First-principles data

- MgZrO3 [R-3c]: r2SCANh calculated band gap 5.64 eV
- InBPSb [P3m1]: PBE0-1/3 calculated band gap 2.02 eV